Calculated properties

r2SCAN on HSE06 geometries gives the carbon-lanthanum pair (C_O–La_Hf) in monoclinic HfO2 (space group P2_1/c, #14) (charge +2, spin 1/2, on the O site with 3 Hf at a mean 2.08 Å, about C1 symmetry, nucleus: O with 3 Hf at 2.05 to 2.21 Å and 1 La at 2.44 Å, 2.94 Å from the atom with the most spin) (remark: in a test radical the isotropic part was over 25% off the all-electron value) a ¹⁷O isotropic hyperfine coupling constant of -9.78 MHz and a uniaxial hyperfine constant b of the oxygen-17 nucleus (A∥ = a + 2b) of -3.49 MHz.